Q: What does r²SCAN give for double perovskite Sr$_{2}$AlTaO$_{6}$ [Fm$\bar{3}$m, no. 225]?
A: The formation energy from the elements is -3.37 eV per atom.

Q: What does r²SCAN give for Zn$_{2}$PtO$_{4}$ [P4$_{1}$22, no. 91]?
A: The density is 8.31 g/cm³, the energy relative to competing phases is -30 meV per atom and the cohesion energy is 4.09 eV per atom.

Task: estimate the DD-r²SCANH with spin-orbit coupling result for GaSiAsSe [C2/m, no. 12].
Answer: minimum direct energy gap less the fundamental gap with the dielectric-dependent hybrid DD-r²SCANH 0.00 eV

Q: What does r²SCAN+rVV10 give for zincblende CdTe?
A: The formation energy from the elements is -0.52 eV per atom.
As measured, it has a formation enthalpy of -100.5 kJ/mol (zincblende, 298.15 K).

Q: What does Boltzmann equation in r²SCAN+U give for Fe2SiO4 [Pnma] (remark: without scattering by spins)?
A: The lattice thermal conductivity along the least conductive direction at 300 K (BTE, r2SCAN+U) is 2.23 W/m-K.

Q: What does Boltzmann equation in PET-MAD, on a structure that the potential relaxed and DFT didn't give for Pb2Y2O7 [Fd-3m] (temperature: 300, grain: 50)?
A: The off-diagonal share of the lattice thermal conductivity at 300 K in an MLIP-based BTE calculation is 11.51 %, the relative contribution of four-phonon processes to the scattering of heat-carrying modes at 300 K, from the Boltzmann transport equation with a machine-learned potential is 4.9 %, the phonon mean free path at 50% cumulative lattice thermal conductivity at 300 K (BTE, machine-learning potential) is 46.4 nm, the κ$_{lat}$ (a axis, 300 K, MLIP-BTE) is 4.50 W/m-K, the lattice thermal conductivity along the b axis at 300 K from the Boltzmann transport equation with a machine-learning potential is 4.50 W/m-K and the lattice thermal conductivity κ$_{L}$ in the c direction at 300 K from the phonon BTE with a machine learning interatomic potential is 4.50 W/m-K.

Q: What does r²SCAN give for NiPt$_{7}$Si$_{8}$ [Pm, no. 6]?
A: The incompressibility is 187 GPa.

Task: estimate the GGA-PBEsol result for Mo$_{2}$Si$_{3}$ [I4/mmm, no. 139].
Answer: incompressibility 220 GPa